Calculations on Sb on Mg's site in MgZn7Se8 (F-43m) (an ordered alloy) with HSE06 yield a distance between Sb and its nearest neighbor Se in the +3 charge state of 2.52 Å, a Δr(Sb) from the lattice site, q = +3 of 0.02 Å, a distance between Sb and its nearest neighbor Se in the +2 charge state of 2.61 Å, a Δr(Sb) from the lattice site, q = +2 of 0.00 Å, a distance between Sb and its nearest neighbor Se in the +1 charge state of 2.66 Å and a Δr(Sb) from the lattice site, q = +1 of 0.11 Å.